First-principles data

* rock-salt AlAs in Fm-3m, (001) surface, 13.3 Å film: PBE+D3(BJ) density of states within about 0.2 eV of the Fermi level 0.418 states/eV per atom
* monoclinic Ti3IrSi4 in Pm: PBE (remark: doubtful: it includes the strain energy of another functional's geometry) formation energy -0.6 eV/atom
* L12 TaCo3(111), 10.4 Å film: PBE work function 4.9 eV
* Pd, (001) film, about 14 Å thick: PBE lattice constant a 2.787 Å, mean distance to the nearest neighbour 2.775 Å, height between the outermost atoms 11.76 Å
* orthorhombic TiSe(001) in Pnma, 6.3 Å film: PW91 work function 4.1 eV
* Hf3ZrS8 in P2/m, sheet, 2 layers: PBE+D3(BJ) cleavage energy 0.4 J/m2
* tetragonal LaFeSi(100) in P4/nmm, 12.1 Å film: PBE (remark: doubtful) density of states within about 0.2 eV of the Fermi level 1.177 states/eV per atom
* TaNbP2 in P-6m2: PET-OMat-S (machine-learned potential) volume 20 Å³/atom